Hg₇SeTe₆ (Cm, #8), antimony dopant on a tellurium site (site 2 of 6), 1 in 18 by hybrid DFT (HSE06) → calculated gap between filled and empty levels 0.000 eV
As₇Ga₃In₄ (P1, #1), neutral indium-site vacancy (site 3 of 4), 28-atom cell by DFT (LDA) → calculated gap between filled and empty levels 0.000 eV
FeSb₄ (C222₁, #20) by DSH → calculated gap between filled and empty levels 0.177 eV
pyrite-type N₂Pd, cobalt dopant on a palladium site, 1 in 16 by DFT (r2SCAN) → calculated gap between filled and empty levels 0.000 eV
As₂Br₂MoW (P3m1, #156), neutral arsenic-site vacancy (next to 3 W), 24-atom cell by HSE06+D3(BJ) → calculated gap between filled and empty levels 0.000 eV, net spin moment of the cell 1 μB, largest spin moment on one atom 0.326 μB
sulphotsumoite (Bi₃STe₂), boron dopant on a sulfur site, 1 in 6 by optB86b-vdW → calculated gap between filled and empty levels 0.000 eV
As₂Be (P2₁/c, #14), neutral native arsenic interstitial, 48-atom cell by DFT (PBEsol) → calculated gap between filled and empty levels 0.105 eV
INaO₆Pb₂ (P2₁/c, #14), phosphorus dopant on an oxygen site (site 1 of 3), 1 in 24 by DD-RSH-CAM → calculated gap between filled and empty levels 2.101 eV, net spin moment of the cell 1 μB, largest spin moment on one atom 0.424 μB
Cs₃F₆Y (P1̄, #2), oxygen dopant on a fluorine site (site 1 of 3), 1 in 18 by DD-r²SCANH → calculated gap between filled and empty levels 7.780 eV, net spin moment of the cell 1 μB, largest spin moment on one atom 0.910 μB
In2Ga6As3Sb5 (Fmm2) by DFT (LDA) → calculated gap between filled and empty levels 0.039 eV
MgO₆Pd₃ (Cmmm, #65), copper dopant on a palladium site (6-fold site), 1 in 12 by PBE0 → calculated gap between filled and empty levels 0.000 eV
BSc₃Sn (Pm3̄m, #221) by hybrid DFT (HSE06) → calculated gap between filled and empty levels 0.000 eV
hexagonal perovskite Ba₅O₁₅Ta₄, yttrium dopant on a barium site (site 1 of 3), 1 in 5 by DFT (r2SCAN) → calculated gap between filled and empty levels 0.000 eV
zinc-blende HgSe (F-43m), Ta substituting for Hg, 1 in 16 by DFT (PBEsol) (remark: doubtful: the moment doesn't fit the electron count, so bands are partly filled on this k-mesh) → calculated gap between filled and empty levels 0.000 eV
BiCrF₆ (R3̄, #148), neutral bismuth-site vacancy, 32-atom cell by hybrid DFT (HSE06) → calculated gap between filled and empty levels 2.762 eV, net spin moment of the cell 9 μB, largest spin moment on one atom 2.856 μB
As₂BaNiTi (I4̄m2, #119), neutral nickel-on-titanium antisite defect, 25-atom cell by DFT (LDA) → calculated gap between filled and empty levels 0.000 eV